First-principles data

| formula | symmetry | case | functional | remark | result |
|---|---|---|---|---|---|
| Ta11NbSe48I4 | P2 | - | hybrid DFT (HSE06) | doubtful: the cells may differ in a second way, such as a distortion that only some of them made, so their differences needn't come from the stated change | theoretical energy band gap 0.70 eV |
| La6Ge2Te3S | P-1 | neutral La vacancy (next to 1 Ge, 2 S and 3 Te), 36-atom cell, from the pure elements | DFT (PBEsol) | - | formation energy 3.20 eV |